Computed values

| Compound | Case | Method | ΔE_sub [eV] |
|---|---|---|---|
| LiNbO3-type zinc metatitanate | substitutional Cd on the Ti site (Cd_Ti), 1 in 8 | r²SCAN+rVV10 | 9.97 |